DFT results

DFT-r2SCAN gives LaAuN in P4/nmm an abs(C$_{Q}$) for Au of 348 MHz and a maximum gold nuclear quadrupole resonance (NQR) frequency of 174 MHz.
r2SCAN+rVV10 gives K6Au2ICl3 in C2/m a V$_{zz}$(Au) of 4.14 ×10²¹ V/m², a η$_{Q}$(Au) of 0.23, an abs(C$_{Q}$) for Au of 54.8 MHz and a maximum gold nuclear quadrupole resonance (NQR) frequency of 27.6 MHz.
r2SCAN+rVV10 with HSE06 band edges gives an Ag(001) coating on NaTaO$_{3}$(010) (orthorhombic perovskite type) a barrier height Φ$_{Bn}$ of 0.40 eV.
r2SCAN + spin-orbit coupling predicts that CrCo$_{2}$Ni$_{6}$ in Fmmm has a magnetocrystalline anisotropy energy per unit volume of 1.06 MJ/m³, a magnetic anisotropy energy (MAE) of 0.071 meV per magnetic atom, a μ₀H_a of 5.8 T, a magnetic hardness parameter √(K/(μ₀M_s²)) of 2.49 and a theoretical limit of the magnetic energy product (BH)_max of 43 kJ/m³.
r2SCAN with HSE06 band edges gives Ba$_{i}$ in BaHf$_{2}$O$_{5}$ in C2/m (in the growth that favours it most) (remark: further charges may be stable) a defect formation enthalpy with the Fermi energy at midgap of 0.45 eV.
r2SCAN + spin-orbit coupling predicts that Ni$_{2}$RuS$_{4}$ in Imma has a Ru orbital moment for magnetization along the c axis of 0.007 Bohr magnetons and a local orbital moment on Ru for spin quantisation along the a axis of 0.021 Bohr magnetons.
r2SCAN+rVV10 predicts that amorphous S$_{0.28}$Te$_{0.26}$Sb$_{0.24}$Se$_{0.22}$ has a mean coordination number (MCN) of 2.320.
r2SCAN + spin-orbit coupling gives rubidium graphite in Fddd (remark: The undoped crystal's own electrons and holes change the coefficient by 10 μV/K or more up to 10²¹ per cm³ at 300 K, up to 10²¹ at 600 K and up to 10²¹ at 900 K, and the second set's often at heavier doping and lower temperature too. Those values, of which some even have their sign reversed, hang on the overlap, and on giving electrons and holes the same relaxation time. r2SCAN can close a real gap. HSE06 gives these bands no gap) a S$_{b}$ (undoped, 300 K) of -7 uV/K.
DFT-r2SCAN gives AgGaSeS in Cc a root mean square displacement (RMSD) of Se along the crystallographic a axis at 298 K of 0.111 angstrom, an rms displacement of Se along the b axis at 298 K of 0.111 angstrom, a Se c-axis RMS displacement at 298 K of 0.134 angstrom, a root mean square displacement (RMSD) of S along the crystallographic a axis at 298 K of 0.113 angstrom, an rms displacement of S along the b axis at 298 K of 0.113 angstrom and a S c-axis RMS displacement at 298 K of 0.104 angstrom.
r2SCAN+rVV10 predicts that Cs$_{3}$CaHg$_{2}$Cl$_{9}$ in P$\bar{3}$m1 has a V$_{zz}$(Hg) of -0.074 ×10²¹ V/m² and a η$_{Q}$(Hg) of 0.00.
r2SCAN + spin-orbit coupling gives Zr$_{2}$Co$_{2}$Sn in Cmmm a magnetocrystalline anisotropy energy per unit volume of 0.36 MJ/m³ and a magnetic anisotropy energy (MAE) of 0.10 meV per magnetic atom.
r2SCAN+rVV10 predicts that AuGe$_{2}$S$_{2}$ in C2/m has a V$_{zz}$(Au) of -34.9 ×10²¹ V/m², a η$_{Q}$(Au) of 0.01, an abs(C$_{Q}$) for Au of 462 MHz and a maximum gold nuclear quadrupole resonance (NQR) frequency of 231 MHz.
r2SCAN with HSE06 band edges gives Gd$_{Sr}$ in Sr$_{6}$ScAl(BO$_{3}$)$_{6}$ in R$\bar{3}$ a ZPL position for hole capture by a center of charge 0 of 5.69 eV, an E$_{rel}$ (h⁺ capture at q = 0) of 1.90 eV, a mean phonon energy ħω for hole capture at q = 0 of 85 meV, a classical hole capture barrier (q = 0) of 1.90 eV, a peak emission energy E$_{em}$ for hole capture at charge 0 (if radiative) of 3.79 eV and an emission linewidth at 300 K for hole capture by the 0 charge state of 0.98 eV.
r2SCAN shifted to the HSE06 gap gives FeON in I4/mmm a real refractive index (589 nm) of 4.28.
r2SCAN+rVV10 predicts that Cu2CrTe4 in I-42m has a Cu c-axis RMS displacement at 298 K of 0.146 angstrom, an rms displacement of Cu perpendicular to c at 298 K of 0.126 angstrom, a Cr c-axis RMS displacement at 298 K of 0.125 angstrom, an rms displacement of Cr perpendicular to c at 298 K of 0.106 angstrom, a Te c-axis RMS displacement at 298 K of 0.136 angstrom and an rms displacement of Te perpendicular to c at 298 K of 0.134 angstrom.
DFT-r2SCAN predicts that Ta4AuSiC2 in P-6m2 has a V$_{zz}$(C) of -0.06 ×10²¹ V/m² and a η$_{Q}$(C) of 0.00.
r2SCAN+rVV10 predicts that hafnium tritelluride in Cmcm has a light transmittance τ$_{v}$ of a 10 nm layer of 45 %.
r2SCAN with HSE06 band edges gives Gd on Li's site in LiBeN in P21/c (in the growth that favours it most) (remark: further charges may be stable) an energy of formation for net charge +2 with the electron chemical potential at the VBM of -2.41 eV, an energy of formation for net charge +1 with the electron chemical potential at the VBM of 0.35 eV and an energy of formation for net charge 0 with the electron chemical potential at the VBM of 3.71 eV.
HSE06 + spin-orbit coupling gives Al0.5625Ga0.4375N/In0.1875Al0.8125N on GaN(10−10) (remark: the electron barrier from the first layer into the second missed its lab check) a calculated band gap of In$_{0.1875}$Al$_{0.8125}$N of 3.803 eV.
DFT-r2SCAN gives La6CoRh2Pt in R3 a V$_{zz}$(Pt) of -13.8 ×10²¹ V/m² and a η$_{Q}$(Pt) of 0.00.
r2SCAN + spin-orbit coupling predicts that CaMn$_{2}$ZrO$_{6}$ in R3 has a magnetocrystalline anisotropy energy per unit volume of 0.031 MJ/m³ and a magnetic anisotropy energy (MAE) of 0.011 meV per magnetic atom.
DFT-r2SCAN gives MnSi deposited on AlN(0001) an energy per unit interface area of 2.25 J/m².
r2SCAN + spin-orbit coupling gives Zr$_{6}$FeP$_{2}$ in P$\bar{6}$2m a magnetocrystalline anisotropy energy per unit volume of 0.21 MJ/m³ and a magnetic anisotropy energy (MAE) of 0.22 meV per magnetic atom.
r2SCAN + spin-orbit coupling predicts that Fe$_{6}$GeB$_{2}$ in Immm has a magnetocrystalline anisotropy energy per unit volume of 0.13 MJ/m³, a μ₀H_a of 0.18 T and a theoretical limit of the magnetic energy product (BH)_max of 231 kJ/m³.